harmonic transition-state theory on rev-vdW-DF2 gives the reaction Ru(CH2CHCHCH2)(PhEt)* + O* → Ru(PhEt)* + CH2CHCHCH2O* on Ru(10-15) (PhEt: ethylbenzene) (remark: this method missed its lab check on barriers; only an estimate, as no saddle converged) a base-10 logarithm of the per-site forward rate constant in s⁻¹ at 200 °C and unit coverages of 1.5, a base-10 logarithm of the per-site forward rate constant in s⁻¹ at 300 °C and unit coverages of 3.4, a base-10 logarithm of the per-site forward rate constant in s⁻¹ at 400 °C and unit coverages of 4.8 and a log10 kb (s⁻¹ per site, unit coverages) at 300 °C of -1.5.